First-principles data

According to DFT (r2SCAN), the (110) surface of IrRh2Ni2Al5 [P4/mmm] (4.2 Å film) has a WF of 4.87 eV.